We ran ωB97M-V//PBE0-D3(BJ) on the gas-phase reaction Al(iPr-amd)(CH3)2 → Al(iPr-amd)(CH3) + CH3 (iPr-amd: N,N'-diisopropylacetamidinate) (remark: not checked against measurements) and found that its molar reaction enthalpy at 298 K is 373.8 kJ mol⁻¹. We ran r²SCAN-D4//ωB97X-D3(BJ) on the gas-phase reaction between GeCl<sub>4</sub> and SiH<sub>3</sub> yielding GeCl<sub>3</sub> and SiH<sub>3</sub>Cl by abstraction and found that its ΔH of reaction at 298 K is -72.0 kJ mol⁻¹. When the gas-phase reaction TeH(OMe) → Te + MeOH is calculated with PBE0-D3(BJ) (remark: not checked against measurements; spin-orbit coupling is treated only roughly), the enthalpy change of the reaction at 298 K is 44.5 kJ mol⁻¹ and the entropy of reaction at 298 K and 1 bar is 111 J/(mol K). We ran ωB97M(2)//PBE0-D3(BJ) on the gas-phase reaction GeMe4 + NH3 → GeMe3(NH2) + CH4 (remark: not checked against measurements) and found that its enthalpy change of the reaction at 298 K is -24.8 kJ mol⁻¹. We ran CCSD(T)//ωB97X-D3(BJ) on the gas-phase reaction between MoO<sub>2</sub>F<sub>2</sub> and CH<sub>4</sub> yielding the addition product Mo(CH<sub>3</sub>O)(OH)F<sub>2</sub> (remark: not checked against measurements) and found that its ΔH of reaction at 298 K is 182.4 kJ mol⁻¹. When the gas-phase reaction SiF3(NHEt) → SiHF3 + HN=CHMe is calculated with CCSD(T)//PBE0-D3(BJ) (remark: not checked against measurements), the enthalpy change of the reaction at 298 K is 161.3 kJ mol⁻¹. When the gas-phase reaction RuO4 + HOSiH2OSiH2OH → RuO3(OSiH2OSiH2OH)(OH) (second reactant: a molecular model of a pair of neighbouring silanols; surface modeled: silica) is calculated with PBE0-D3(BJ)//ωB97X-D3(BJ) (ωB97X-V for some structures) (remark: not checked against measurements; the new group bends back onto the metal, which a surface may not allow; a species has a lower, rearranged form), the ΔH of reaction at 298 K is 85.3 kJ mol⁻¹. When the gas-phase reaction MoOF4 + SiH3NHSiH3 → Mo(N(SiH3)2)(OH)F4 (second reactant: a molecular model of an imide bridge; surface modeled: silicon nitride) is calculated with PBE0-D3(BJ)//ωB97X-D3(BJ) (remark: not checked against measurements), the ΔH of reaction at 298 K is 52.8 kJ mol⁻¹. When the gas-phase protolysis Pt(acac)2 + CH3OH → Pt(CH3O)(acac) + Hacac (Hacac: acetylacetone (enol), acac: acetylacetonate) is calculated with r²SCAN-D4//ωB97X-D3(BJ) (remark: the same calculation in ωB97M-V missed its lab check on transition metals' reaction enthalpies), the ΔH of reaction at 298 K is 195.2 kJ mol⁻¹. When the gas-phase reaction HCOOH → HCO + OH is calculated with rev-vdW-DF2//PBE0-D3(BJ) (remark: not checked against measurements), the molar reaction enthalpy at 298 K is 466.2 kJ mol⁻¹. We ran ωB97M-V//PBE0-D3(BJ) on the gas-phase reaction TeEt2 + HF → TeEtF + C2H6 (remark: not checked against measurements) and found that its enthalpy change of the reaction at 298 K is 0.7 kJ mol⁻¹, its ΔG<sub>r</sub> at 298 K and 1 bar is -6 kJ mol⁻¹, its ΔG<sub>r</sub> at 500 K and 1 bar is -10 kJ mol⁻¹ and its ΔG<sub>r</sub> at 700 K and 1 bar is -13 kJ mol⁻¹. We ran PBE0-D3(BJ) on the gas-phase reaction GaI3 + NH3 → GaI2(NH2) + HI (remark: not checked against measurements) and found that its enthalpy change of the reaction at 298 K is 84.3 kJ mol⁻¹ and its entropy of reaction at 298 K and 1 bar is 15 J/(mol K). We ran RPBE//PBE0-D3(BJ) on the gas-phase reaction SiH2Br2 → SiH2Br + Br (remark: not checked against measurements) and found that its molar reaction enthalpy at 298 K is 346.0 kJ mol⁻¹. When the gas-phase reaction Mo(N(CH3)2)4 → Mo(N(CH3)2)3 + N(CH3)2 is calculated with r²SCAN+rVV10//PBE0-D3(BJ) (remark: not checked against measurements), the molar reaction enthalpy at 298 K is 271.0 kJ mol⁻¹. When the gas-phase reaction Al(C2H5)2(CH3) → Al(C2H5)(CH3) + C2H5 is calculated with rev-vdW-DF2//PBE0-D3(BJ) (remark: not checked against measurements), the molar reaction enthalpy at 298 K is 298.9 kJ mol⁻¹. When Ni(TMEDA)Cl<sub>2</sub> + AlH<sub>3</sub> → NiH(TMEDA)Cl + AlH<sub>2</sub>Cl (ligand exchange, gas phase) (tmeda: tetramethylethylenediamine) is calculated with PW6B95-D3(BJ)//ωB97X-D3(BJ) (remark: not checked against measurements; a ground state's spin is unsure), the ΔH of reaction at 298 K is 8.0 kJ mol⁻¹.